| formula | space group | method | magnetic moment [μB/atom] |
|---|---|---|---|
| Pt₃Pd₂Rh₂ | C2/m, monoclinic | r2SCAN meta-GGA | 0.53 |
| GaRu₃Y₂ | R3̄m, rhombohedral | r2SCAN meta-GGA | 0.33 |
| IrFeYGe₂ | I4̄m2, tetragonal | r2SCAN meta-GGA | 0.00 |
| Sn₃PaLi₂Se₆ | C2/m, monoclinic | r²SCAN+rVV10 | 0.00 |
| Sr₂Fe₃SbP₆O₂₄ | R3, rhombohedral | r²SCAN+U | 0.14 |
| Fe₃O₂F₄ | C2/m, monoclinic | r²SCAN+U | 0.11 |
| SnCdEu | P6₃mc, hexagonal | r2SCAN meta-GGA | 2.34 |
| VNb₂Ti₆ | C2/m, monoclinic | r2SCAN meta-GGA | 0.00 |